Ag in R3̄m, #166; DFT-PBEsol; lattice constant a 2.850 Å; lattice constant c 21.29 Å; density 10.76 g/cm³; mean distance to the nearest neighbour 2.850 Å [expt.: Ag (Fm-3m): density = 10.49 g/cm³ (at STP)]